Calculated properties

crystal, symmetry, theory, calculated energy band gap [eV]
rhombohedral Mg7Hg6ReTe14, R3, hybrid DFT (HSE06), 0.6